First-principles data

crystal & space group & case & method & remark & indium-115 isotropic HFC constant [MHz] & axial hyperfine parameter b for indium-115 (with A∥ = a + 2b) [MHz] \\
\hline
c-In$_2$O$_3$ & - & point defect S$_\text{O}$, charge +3, spin 1/2, about C1 symmetry, nucleus: In with 4 O at 2.04 to 2.11 Å and 1 S at 2.51 Å, 2.51 Å from the atom with the most spin & DD-PBE0 on HSE06 geometries & this charge is never the stable one; the isotropic part lacks core polarization & -96.9 & 14.7 \\
InGaZnO$_4$ & No. 10 & N$_\text{O}$–N$_\text{O}$, Ga and Zn ordered in rows, charge +3, spin 1/2, on the O site with 2 Ga and 2 Zn at a mean 1.99 Å and the O site with 1 Ga and 3 In at a mean 2.15 Å, about Cs symmetry, nucleus: In with 5 O at 2.09 to 2.19 Å, 2.96 Å from the atom with the most spin, mean of 2 alike & hybrid DFT (HSE06) & the isotropic part lacks core polarization & 6.64 & 2.16 \\